DFT results

RPBE//rev-vdW-DF2 run on Zn(C2H5)F* on Mo(110) (remark: the same calculation in rev-vdW-DF2 missed its lab check on binding energies; some starts fell apart, so it may be short-lived) finished: harmonic free energy of adsorption at 10 Pa (200 °C) = 0.73 eV, harmonic free energy of adsorption at 10 Pa (300 °C) = 1.00 eV, harmonic free energy of adsorption at 10 Pa (400 °C) = 1.26 eV
r2SCAN+rVV10//rev-vdW-DF2 run on CH3NCCH2 adsorbed at the Si-terminated (011) face of MnP-structured RhSi, with axes b < a < c (remark: the same calculation in rev-vdW-DF2 missed its lab check on binding energies) finished: harmonic free energy of adsorption at 10 Pa (200 °C) = -1.07 eV, harmonic free energy of adsorption at 10 Pa (300 °C) = -0.77 eV, harmonic free energy of adsorption at 10 Pa (400 °C) = -0.48 eV
optB88-vdW//rev-vdW-DF2 run on MoF6 adsorbed on Si-terminated hexagonal MoSi2(10-11) (remark: the same calculation in rev-vdW-DF2 missed its lab check on binding energies; the surface itself rearranges) finished: harmonic free energy of adsorption at 10 Pa (200 °C) = -1.01 eV, harmonic free energy of adsorption at 10 Pa (300 °C) = -0.79 eV, harmonic free energy of adsorption at 10 Pa (400 °C) = -0.56 eV
optB88-vdW//rev-vdW-DF2 run on CH3CH2CH3* on Si-terminated NbSi2(10-12) (remark: the same calculation in rev-vdW-DF2 missed its lab check on binding energies) finished: harmonic free energy of adsorption at 10 Pa (200 °C) = 0.68 eV, harmonic free energy of adsorption at 10 Pa (300 °C) = 0.89 eV, harmonic free energy of adsorption at 10 Pa (400 °C) = 1.10 eV
rev-vdW-DF2 run on bromine adatom on γ-phase TiAl(110) with Al as the outermost layer (remark: this method missed its lab check on binding energies) finished: harmonic free energy of adsorption at 10 Pa (200 °C) = -2.15 eV, harmonic free energy of adsorption at 10 Pa (300 °C) = -1.95 eV, harmonic free energy of adsorption at 10 Pa (400 °C) = -1.75 eV
rev-vdW-DF2 run on CH3Cl* on Ir(111) (remark: this method missed its lab check on binding energies) finished: harmonic free energy of adsorption at 10 Pa (200 °C) = 0.54 eV, harmonic free energy of adsorption at 10 Pa (300 °C) = 0.76 eV, harmonic free energy of adsorption at 10 Pa (400 °C) = 0.97 eV
rev-vdW-DF2 run on CH3CH2CH3 on Al/Ir-terminated IrAl(110) (remark: this method missed its lab check on binding energies) finished: harmonic free energy of adsorption at 10 Pa (200 °C) = 0.72 eV, harmonic free energy of adsorption at 10 Pa (300 °C) = 0.93 eV, harmonic free energy of adsorption at 10 Pa (400 °C) = 1.15 eV
r2SCAN+rVV10//rev-vdW-DF2 run on C2H6 adsorbed on Si-terminated ZrSi2(021) (axes c < a < b) (remark: the same calculation in rev-vdW-DF2 missed its lab check on binding energies) finished: harmonic free energy of adsorption at 10 Pa (200 °C) = 0.73 eV, harmonic free energy of adsorption at 10 Pa (300 °C) = 0.91 eV, harmonic free energy of adsorption at 10 Pa (400 °C) = 1.09 eV
rev-vdW-DF2 run on Al(N(CH3)2)3 adsorbed on Al-terminated RuAl(100) (remark: this method missed its lab check on binding energies) finished: harmonic free energy of adsorption at 10 Pa (200 °C) = -1.38 eV, harmonic free energy of adsorption at 10 Pa (300 °C) = -1.06 eV, harmonic free energy of adsorption at 10 Pa (400 °C) = -0.74 eV
rev-vdW-DF2 run on SiI3N(CH3)2 adsorbed on Si-terminated Mo5Si3(110) (remark: this method missed its lab check on binding energies) finished: harmonic free energy of adsorption at 10 Pa (200 °C) = 0.41 eV, harmonic free energy of adsorption at 10 Pa (300 °C) = 0.70 eV, harmonic free energy of adsorption at 10 Pa (400 °C) = 0.98 eV
rev-vdW-DF2 run on EtCpH adsorbed on Al/Ni-terminated NiAl(110), EtCpH: 1-ethylcyclopentadiene (remark: this method missed its lab check on binding energies) finished: harmonic free energy of adsorption at 10 Pa (200 °C) = 0.57 eV, harmonic free energy of adsorption at 10 Pa (300 °C) = 0.85 eV, harmonic free energy of adsorption at 10 Pa (400 °C) = 1.12 eV
optB88-vdW//rev-vdW-DF2 run on H2 adsorbed on C54-TiSi2(111) with Si termination (remark: the same calculation in rev-vdW-DF2 missed its lab check on binding energies) finished: harmonic free energy of adsorption at 10 Pa (200 °C) = 0.60 eV, harmonic free energy of adsorption at 10 Pa (300 °C) = 0.73 eV, harmonic free energy of adsorption at 10 Pa (400 °C) = 0.86 eV
RPBE//rev-vdW-DF2 run on NHNH* on Ru(10-11) (remark: the same calculation in rev-vdW-DF2 missed its lab check on binding energies) finished: harmonic free energy of adsorption at 10 Pa (200 °C) = -1.04 eV, harmonic free energy of adsorption at 10 Pa (300 °C) = -0.77 eV, harmonic free energy of adsorption at 10 Pa (400 °C) = -0.51 eV
r2SCAN+rVV10//rev-vdW-DF2 run on SiO adsorbed on Si-terminated tetragonal WSi2(112) (remark: the same calculation in rev-vdW-DF2 missed its lab check on binding energies) finished: harmonic free energy of adsorption at 10 Pa (200 °C) = -1.59 eV, harmonic free energy of adsorption at 10 Pa (300 °C) = -1.35 eV, harmonic free energy of adsorption at 10 Pa (400 °C) = -1.10 eV
optB88-vdW//rev-vdW-DF2 run on SiCl2I2 adsorbed on Si-terminated NiSi2(111) (remark: the same calculation in rev-vdW-DF2 missed its lab check on binding energies) finished: harmonic free energy of adsorption at 10 Pa (200 °C) = 0.62 eV, harmonic free energy of adsorption at 10 Pa (300 °C) = 0.88 eV, harmonic free energy of adsorption at 10 Pa (400 °C) = 1.14 eV
r2SCAN+rVV10//rev-vdW-DF2 run on CH3OH on Al/Rh-terminated RhAl(110) (remark: the same calculation in rev-vdW-DF2 missed its lab check on binding energies) finished: harmonic free energy of adsorption at 10 Pa (200 °C) = 0.39 eV, harmonic free energy of adsorption at 10 Pa (300 °C) = 0.62 eV, harmonic free energy of adsorption at 10 Pa (400 °C) = 0.85 eV
r2SCAN+rVV10//rev-vdW-DF2 run on NO on Co/Si-terminated CoSi2(110) (remark: the same calculation in rev-vdW-DF2 missed its lab check on binding energies) finished: harmonic free energy of adsorption at 10 Pa (200 °C) = -0.93 eV, harmonic free energy of adsorption at 10 Pa (300 °C) = -0.70 eV, harmonic free energy of adsorption at 10 Pa (400 °C) = -0.46 eV
optB88-vdW//rev-vdW-DF2 run on atomic Br adsorbed on N-terminated ε-TaN(10-11) (remark: the same calculation in rev-vdW-DF2 missed its lab check on binding energies) finished: harmonic free energy of adsorption at 10 Pa (200 °C) = -3.33 eV, harmonic free energy of adsorption at 10 Pa (300 °C) = -3.13 eV, harmonic free energy of adsorption at 10 Pa (400 °C) = -2.93 eV
optB88-vdW//rev-vdW-DF2 run on SiH2Cl2 on CsCl-structured RuSi(110), mixed Ru/Si termination (remark: the same calculation in rev-vdW-DF2 missed its lab check on binding energies; some starts fell apart, so it may be short-lived) finished: harmonic free energy of adsorption at 10 Pa (200 °C) = -0.29 eV, harmonic free energy of adsorption at 10 Pa (300 °C) = -0.03 eV, harmonic free energy of adsorption at 10 Pa (400 °C) = 0.22 eV
rev-vdW-DF2 run on CH3C(CH2)CH3* on Cu(111) (remark: this method missed its lab check on binding energies) finished: harmonic free energy of adsorption at 10 Pa (200 °C) = 0.65 eV, harmonic free energy of adsorption at 10 Pa (300 °C) = 0.88 eV, harmonic free energy of adsorption at 10 Pa (400 °C) = 1.10 eV
optB88-vdW//rev-vdW-DF2 run on CH3CH2I* on Co(0001) (remark: the same calculation in rev-vdW-DF2 missed its lab check on binding energies) finished: harmonic free energy of adsorption at 10 Pa (200 °C) = 0.14 eV, harmonic free energy of adsorption at 10 Pa (300 °C) = 0.38 eV, harmonic free energy of adsorption at 10 Pa (400 °C) = 0.62 eV
r2SCAN+rVV10//rev-vdW-DF2 run on CpH adsorbed on Sc/Si-terminated ScSi(010) (axes c < a < b) (remark: the same calculation in rev-vdW-DF2 missed its lab check on binding energies) finished: harmonic free energy of adsorption at 10 Pa (200 °C) = -0.29 eV, harmonic free energy of adsorption at 10 Pa (300 °C) = -0.03 eV, harmonic free energy of adsorption at 10 Pa (400 °C) = 0.23 eV
optB88-vdW//rev-vdW-DF2 run on NO/NiSi(010) (Ni/Si-terminated, axis convention b < a < c) (remark: the same calculation in rev-vdW-DF2 missed its lab check on binding energies) finished: harmonic free energy of adsorption at 10 Pa (200 °C) = -1.38 eV, harmonic free energy of adsorption at 10 Pa (300 °C) = -1.12 eV, harmonic free energy of adsorption at 10 Pa (400 °C) = -0.86 eV
RPBE//rev-vdW-DF2 run on HfCl3 adsorbed on Hf/N-terminated HfN(100) (remark: the same calculation in rev-vdW-DF2 missed its lab check on binding energies) finished: harmonic free energy of adsorption at 10 Pa (200 °C) = -1.09 eV, harmonic free energy of adsorption at 10 Pa (300 °C) = -0.80 eV, harmonic free energy of adsorption at 10 Pa (400 °C) = -0.52 eV